Computed values

crystal, space group, system, method, remark, result
gaseous HfI(NMe2)3, -, name: tris(dimethylamido)iodohafnium, binary-encounter-Bethe (BEB) theory on G0W0 levels//ωB97X-D3(BJ), not checked against measurements, total electron-impact ionization cross section at 10 eV 1.11 Å²; total electron-impact ionization cross section at 12 eV 3.52 Å²; total electron-impact ionization cross section at 15 eV 7.73 Å²; total electron-impact ionization cross section at 20 eV 15.8 Å²; total electron-impact ionization cross section at 30 eV 27.0 Å²; total electron-impact ionization cross section at 50 eV 35.2 Å²
Pd2Al3, P-3m1, "free-standing [0001] NW (diameter 0.82 nm), periodic Al10Pd7 cell of 17 atoms, current parallel to the wire, at 300 K", RPBE on rescaled r2SCAN geometries, not checked against measurements, ballistic conductance 4.68 G₀; ballistic conductance per cross-sectional area 0.673 ×10¹⁵ S/m²; ratio to the bulk's ballistic conductance per area 1.48; ratio to the bulk's conductivity (at the same constant relaxation time) 0.969
gas-phase dissociative electron attachment e⁻ + Ti(MeCp)H3 → Ti(MeCp)H2⁻ + H, -, -, B2GP-PLYP-D3(BJ)//ωB97X-D3(BJ), not checked against measurements, thermochemical threshold energy at 0 K 1.67 eV
solid Zr(C5H9N2)4 (C5H9N2 has SMILES CC(=N)C=C(C)[NH-]), -, "molecular crystal, space group P21/c, 8 formula units per primitive cell", r2SCAN-D4//rev-vdW-DF2, the same calculation in rev-vdW-DF2 missed its lab check on differences between like compounds, static sublimation energy (no vibrations) 155.1 kJ/mol; sublimation enthalpy at 298 K (estimated as the static energy minus 2RT) 150.1 kJ/mol; D4 dispersion part of the static sublimation energy 101.9 kJ/mol
HCOO on Mo(321) precovered with 1.2 ethylbenzene molecules per nm², -, "1.67 nm² cell, PhEt: ethylbenzene", r2SCAN+rVV10//rev-vdW-DF2, the same calculation in rev-vdW-DF2 missed its lab check on clean surfaces; the clean surface's cell may differ in width, change in adsorption energy from the clean surface (positive if weaker) 0.02 eV
alpha-Al2O3, R-3c, "Ga on Al's site next to Si on Al's site, charge 0, spin 1/2, about C3 symmetry, nucleus: Si with 6 O at 1.81 to 1.82 Å, part of the defect, 2.9 Å from the atom with the most spin", hybrid DFT (HSE06), this charge is never the stable one, net spin on the atom (in its Voronoi cell) -0.001 electrons; net p spin on the atom (in its PAW sphere) -0.001 electrons
"monoclinic ZrO2(010) slab contacted on both sides by TiN(001), with a surplus of 5.5 O atoms nm⁻²", -, O atom (bonded to 2 Zr at 1.98 to 2.39 Å and 1 Ti at 1.99 Å; 2.7 Å from the defect's centre; 2.1 Å into the monoclinic ZrO2(010) from the electrode's outer plane) at Cl on N's site (in the electrode's outer plane) in a stack, PBEsol ΔSCF on r2SCAN geometries, atoms' shifts narrowly missed their lab check; one small model of the interface, core-level O 1s binding-energy shift (relative to the same atom without the defect) -0.21 eV; initial-state part of the O 1s shift (relative to the same atom without the defect) -0.20 eV; final-state (screening) part of the O 1s shift (relative to the same atom without the defect) -0.01 eV
"layered hexagonal Al0.75Sc0.25N co-doped with 2.08 cat% Ca and 2.08 cat% Si, held flat", -, "no applied stress, one SQS realization with cell contents Al34Sc12SiCaN48", DFT (LDA), not checked against measurements, lattice constant a 3.388 Å; lattice constant c 4.204 Å
bromine-doped In2O3 (Ia-3) containing 4.8×10²⁰ cm⁻³ of substitutional Br_O (1.04% of that sublattice), -, "periodic dopants in the neutral charge state, lattice vectors of the r2SCAN-relaxed undoped host, spin-orbit effects omitted", TASK on r2SCAN geometries, not checked against measurements, Fermi level above the conduction band edge (undoped host with as many electrons in rigid bands) 0.758 eV; density of states at the Fermi level (undoped host with as many electrons in rigid bands) 1.1e+21 per eV per cm³
zinc-blende GaAs, F-43m, "B on Ga's site next to Ga on As's site, charge -1, spin 1/2, about Cs symmetry, nucleus: As with 4 Ga at 2.46 Å, 8.01 Å from the atom with the most spin, mean of 2 alike", hybrid DFT (HSE06), the isotropic part lacks core polarization; in a test radical the isotropic part was over 25% off the all-electron value, isotropic ⁷⁵As hyperfine coupling a 14.7 MHz; axial ⁷⁵As hyperfine coupling b (A∥ = a + 2b) 7.99 MHz
Sc-O bond breaking by HF2⁻(aq) in Sc2O3 modeled as a Sc(OH)F(H2O)-OSc(OH)2(H2O) cluster, -, "pathway other than the lowest located, new ligand first coordinates at the metal center, 3 additional waters treated explicitly, 1 molar etchant", ωB97M-V/SMD//B3LYP-D4, "this method missed its lab check; the metal has fewer neighbors than in many solids, so may react far more easily than its film; the metal may hold too few waters; ωB97M-V's barriers on metals are below measured ones; forms with a further bridge, which can be much lower, were left out", Gibbs energy barrier at 25 °C (largest rise from the reactants or any minimum reached first) 53.5 kJ/mol
gas-phase ion-pair formation e⁻ + IrCp(vtms) → IrCp⁻ + SiMe3(vinyl)⁺ + e⁻, -, vtms: vinyltrimethylsilane, r2SCAN-D4//ωB97X-D3(BJ), not checked against measurements, thermochemical threshold energy at 0 K 11.03 eV
SiH3 adsorbed on Si-terminated NbSi2(10-12) precovered with 16.3 F per nm², -, surface cell area 1.53 nm², rev-vdW-DF2, "this method missed its lab check on clean surfaces; the surface itself rearranges; the layer rearranges into a higher form than its reference, and a lower one may exist; the layer has a lower arrangement that the search missed; may include a further rebuilding of the surface", formation energy (against SiH4(g) and H2(g)) 0.43 eV; change in adsorption energy from the clean surface (positive if weaker) 1.34 eV
β-Ga2O3(-201) capped with amorphous Al2O3, -, O atom (bonded to 3 Ga at 1.83 to 1.93 Å; 5.0 Å from the defect's centre; 5.7 Å into the β-Ga2O3 from the interface) at an O vacancy with added 2 H (charge +2; 2.4 Å into the β-Ga2O3 from the interface) in a stack, r2SCAN ΔSCF on HSE06 geometries, atoms' shifts narrowly missed their lab check; one small model of the interface; the glass has partly ordered, core-level O 1s binding-energy shift (relative to the same atom without the defect) 0.46 eV
Si(100)-(2×1) with the dangling bond of each dimer atom saturated by H, -, "band of the N-C stretch of CH2 bonded to C and N (mixed with the N-C stretch of CH3 bonded to N; the higher in wavenumber of 2 such; 3 modes per cell) at the reacting site after the step Si-H* + Hf(NEtMe)4 → Si-Hf(NEtMe)3* + HNEtMe, cell area 1.2 nm²", rev-vdW-DF2, not checked against measurements; the product may have lower forms, "infrared intensity (per cell, field normal to the surface) 17 km/mol"
SiH3N(CH3)2 adsorbed on Si-terminated PtSi(011) (axes b < a < c) precovered with 3.8 N(CH3)2 per nm², -, surface cell area 1.58 nm², rev-vdW-DF2, this method missed its lab check on clean surfaces, adsorption energy (negative if bound) -0.41 eV; change in adsorption energy from the clean surface (positive if weaker) 0.98 eV
In2O3 in the amorphous phase, -, "In atom (bonded to 5 O; 3.25 Å from the defect) at interstitial H (charge -1; as a hydroxyl; nearest metals In at 2.5 Å, In at 2.6 Å, In at 2.6 Å, In at 2.7 Å and In at 3.0 Å)", LAK on r2SCAN geometries, "such values missed their lab check, which had only other elements; a learned potential made the glass; it may ionize in a larger cell; metals trap two of the electrons, and in HSE06 such forms are almost never as stable as charge +1; includes a lasting rearrangement of the glass", quadrupole coupling C_Q of ¹¹⁵In 242 MHz
hydroxylated monoclinic HfO2(-111) slab carrying 2.3 bridging and 2.3 terminal OH groups per square nanometer, -, "band of the bend of OH bonded to two Hf (mixed with the bend of SiH bonded to Hf and two O; the 2nd highest in wavenumber of 4 such; one mode per cell) at the reacting site after the step O-H* + SiH3(NSi2H6) → O-SiH3* + disilazane, cell area 1.3 nm²", rev-vdW-DF2, such values missed their lab check in r2SCAN+rVV10; the product may have lower forms, harmonic wavenumber 913 cm-1
MoS2, -, "recoiling Mo atom, 2H polytype, bonded to 6 S, 150-atom cell at 0 K, at r2SCAN+rVV10's lattice, kicked about 3° off [10-10], 65° from pointing at a bonded neighbour, on a line that passes 1.4 Å from the Mo atom 2.8 Å ahead", r2SCAN molecular dynamics, not checked against measurements; from the kinematics of one head-on collision with a free atom, minimum Xe ion energy to give the threshold recoil (for any lasting damage) 50.3 eV; minimum electron energy to give the threshold recoil (for any lasting damage) 1060 keV
amorphous InGaZnO4 of low density (5.24 g/cm³), -, metal atom (of those within 4 Å) whose 1s level changes most at an O vacancy (charge +2), r2SCAN ΔSCF, not checked against measurements; a learned potential made the glass; some sites aren't minima in HSE06; some sites include a lasting rearrangement of the glass, scatter (1σ) of the core-level In 3d binding-energy shift (over 6 sites where that is In) 0.34 eV
diamond-cubic germanium, -, "Au substitutional (AuGe), lowest-energy structure taken separately for each charge", hybrid DFT (HSE06), the spin is unsure, isotropic principal value of the elastic dipole (positive if it expands the crystal) (charge 0) 2.2 eV
bare AlN(10-10), -, "Si atom (bonded to H and 3 Cl, and to N of the surface) of intact adsorbed SiHCl3, coverage 1.08 per nm²", r2SCAN on r2SCAN+rVV10 geometries, "partly dissociated, with a bond stretched by over 18%; at best metastable, as a reacted form is lower", "Bader charge of Si (ground state) 2.86 e; Bader charge of Si (with the core hole, counting its charge) 2.27 e; adsorbate's gain of Bader electrons with the core hole (which overstates the charge transfer) 0.45"
Sn on the Si site at the (011) twin boundary in MnP-type NiSi, -, areal solute density 3.01 atoms/nm², PBEsol + Landauer transport, the same calculation in r2SCAN missed its lab check on pure metals' clean boundaries; may not be converged, specific resistance added to the clean boundary's 0.21 fΩ m²; specific resistance 1.99 fΩ m²; mean electron reflection probability 53.2 %; Landauer conductance per area 0.2669 ×10¹⁵ S/m²
gas-phase dissociative ionization e⁻ + V(NtBu)H3 → V(NtBu)H2⁺ (rearranged) + H + 2 e⁻, -, -, PBE0-D3(BJ)//ωB97X-D3(BJ), not checked against measurements, thermochemical threshold energy at 0 K 8.05 eV